Simulation summary

| compound | symmetry | method | shear modulus G [GPa] | E [GPa] |
|---|---|---|---|---|
| Hf₉Si₈N₁₆ | P-62m, #189 | DFT (r2SCAN) | 93 | 236 |